Calculated properties

Formula	Case	Method	Remark	min. Mg-O bond distance [Å]	Longest Mg–O bond [Å]	Substrate–adsorbate bond distance d(Mg–F) [Å]
bare MgO(100)	surface Mg atom (bonded to 5 O, and to F of the adsorbate; 0.3 Å above the adsorbate-free surface's top heavy atom) beside reacted XeF2 (split into Xe (with no bond to the surface) and 2 × F (on Mg)), coverage 0.71 per nm²	r²SCAN+rVV10	other products may be lower	2.09	2.39	2.05